[ωB97M-V/C-PCM//B3LYP-D4] Ge-H bond breaking of Ge(SiH3)3-H, modeling SiGe, by water with the help of NH3 in aqueous medium, with 3 extra water molecules treated explicitly, 1 mol L⁻¹ etchant, direct pathway involving no adduct (remark: this method missed its lab check): relative Gibbs energy of the pre-reactive complex (25 °C, separated reactants as zero) = 35.2 kJ/mol, free energy barrier measured from the isolated reactants at 25 °C for forming Ge–O and breaking Ge–H with H transfer = 155.7 kJ/mol, ΔG of the product complex vs. separated reactants (25 °C) = 39.3 kJ/mol
[HSE06 hybrid DFT] alpha-BeO, F–vacancy defect pair (FO–VO), ground-state structure at each charge state q (remark: its two charges lie on unlike sites or axes; a charge isn't stable at this strain; not checked against measurements): CTL (+1/0) referenced to the valence band edge, -2% in-plane biaxial strain on (001) = 7.262 eV